{"compound": "3C-carborundum", "system": "carbon vacancy, lowest formation energy configuration for each q", "method": "DD-r²SCAN", "remark": "not checked against measurements", "lowest principal value of the elastic dipole (positive if it expands the crystal) (charge +1, Fermi level at the valence band top) [eV]": -5.5, "middle principal value of the elastic dipole (positive if it expands the crystal) (charge +1, Fermi level at the valence band top) [eV]": -5.5, "highest principal value of the elastic dipole (positive if it expands the crystal) (charge +1, Fermi level at the valence band top) [eV]": 5.6}
{"compound": "RuSi", "space_group": "Pm-3m", "system": "O migration by the interstitial mechanism, under 1 bar of O2, as if the solution stayed dilute and no compound formed", "method": "PBEsol + harmonic transition-state theory on rescaled r²SCAN geometries and vibrations", "remark": "not checked against measurements; reaching this path from the most stable site may cost more", "log10 of the permeability in atoms/(m s) (100 °C)": -10.3, "log10 of the permeability in atoms/(m s) (400 °C)": 2.3, "log10 of the permeability in atoms/(m s) (800 °C)": 8.2}
{"compound": "gas-phase dissociative electron attachment e⁻ + InH(OMe)2 → InH(OMe) + OCH3⁻", "method": "ωB97M-V//ωB97X-D3(BJ)", "remark": "not checked against measurements", "thermochemical threshold energy at 0 K [eV]": 1.63}
{"compound": "surface reaction Hacac(ads) → acac(ads) + H(ads) on Mo(110)", "system": "Hacac: acetylacetone (enol), acac: acetylacetonate", "method": "r²SCAN+rVV10//rev-vdW-DF2", "remark": "the same calculation in rev-vdW-DF2 missed its lab check", "activation barrier from the adsorbed reactant [eV]": 0.63, "energy of the transition state relative to the gas-phase reactant [eV]": -2.30}
{"compound": "aluminium nitride", "system": "phosphorus atom occupying a nitrogen lattice site, charge state 0, defect concentration 1×10²⁰ cm⁻³, orientational average", "method": "PBEsol (partly with r²SCAN force constants) + T-matrix and Boltzmann transport", "remark": "the same calculation in r2SCAN missed its lab check", "lattice thermal conductivity at 200 K [W/(m K)]": 253, "lattice thermal conductivity at 400 K [W/(m K)]": 123, "lattice thermal conductivity at 600 K [W/(m K)]": 84.4}
{"compound": "diamond-cubic Ge", "space_group": "Fd-3m", "system": "In on Ge's site, in its lowest form at each charge", "method": "HSE06", "isotropic principal value of the elastic dipole (positive if it expands the crystal) (charge -1, Fermi level at the valence band top) [eV]": 5.2}
{"compound": "(Ca, Zr)-codoped w-AlN with Ca on 16.7% and Zr on 16.7% of cation sites", "system": "(0001) film, -2% epitaxial strain, one Al32Ca8Zr8N48 SQS supercell", "method": "r²SCAN", "remark": "not checked against measurements", "longitudinal sound speed along c at open circuit [km/s]": 8.57}
{"compound": "W–O bond cleavage in WO2(OH)-OWO2OH (a cluster model of WO3) by OH⁻ in aqueous solution", "system": "6 additional explicit water molecules, 1 M etchant, hydrolysis", "method": "LC-ωPBE-D3(BJ)/SMD//B3LYP-D4", "remark": "this method missed its lab check; the change with temperature is unreliable; the metal has fewer neighbors than in many solids, so may react far more easily than its film; the metal may hold too few waters; ωB97M-V's barriers on metals are below measured ones; forms with a further bridge, which can be much lower, were left out", "log10 of the Eyring rate per bond in s⁻¹ (80 °C, 1 mol/L of etchant)": 10.3}
{"compound": "rearranged form of amorphous SiO2 with F", "system": "recoil ejection of F from the surface, primary knock-on atom F in the topmost position, 1 F–Si bond to the slab, directed along the normal toward vacuum, 1.45 nm² cell, 0 K", "method": "r²SCAN", "remark": "not checked against measurements; a learned potential made the glass", "frozen-atom removal energy (to take neutral F far away with every atom frozen) [eV]": 7.08}
{"compound": "theta-TaN", "space_group": "P-6m2", "system": "r2SCAN structure", "method": "r²SCAN + spin-orbit coupling", "remark": "its Fermi surface is small, so slight doping could change this greatly", "ballistic conductance per area (across the (0001) plane) [×10¹⁵ S/m²]": 0.00937, "ballistic conductance per area (across the (10-10) plane) [×10¹⁵ S/m²]": 0.0116, "ballistic conductance per area (across the (11-20) plane) [×10¹⁵ S/m²]": 0.0116, "ballistic conductance per area (across the (10-11) plane) [×10¹⁵ S/m²]": 0.0110}
{"compound": "tetragonal (P42/nmc) Hf0.5Zr0.5O2", "system": "clamped to the polar phase's (101) plane at -3% biaxial strain, in its own lowest orientation, one quasi-random Hf16Zr16O64 cell", "method": "r²SCAN", "remark": "the same calculation in r2SCAN+rVV10 missed its lab check; functionals disagree widely; the atoms moved further after the cell was relaxed, which leaves some stress", "mean static permittivity (at fixed strain)": 65.9, "static permittivity normal to the film (at fixed strain, with its fourfold axis at about 45° to the film's normal)": 100.3, "lowest principal static permittivity (at fixed strain)": 16.9, "middle principal static permittivity (at fixed strain)": 37.1, "highest principal static permittivity (at fixed strain)": 143.6}
{"compound": "RhSi(100) surface Si vacancy (B20, Rh/Si-terminated)", "system": "unreconstructed, termination with the lowest surface energy", "method": "RPBE", "remark": "the same calculation in r2SCAN missed its lab check on pure metals' adatoms", "migration barrier (along the faster of two perpendicular surface axes) [eV]": 1.20, "activation energy of diffusion, formation plus migration (along the faster of two perpendicular surface axes, stoichiometric crystal at 300 °C) [eV]": 1.77, "migration barrier (along the slower of two perpendicular surface axes) [eV]": 1.49, "activation energy of diffusion, formation plus migration (along the slower of two perpendicular surface axes, stoichiometric crystal at 300 °C) [eV]": 2.06}